{"compound": "NbMoCo₄", "space_group": "F4̄3m, cubic", "method": "MACE-MPA-0 (machine-learned potential)", "energy of mixing ΔE_mix (reference states: NbCo₂ and MoCo₂, both in space group Fd3̄m) [meV/atom]": -3.716}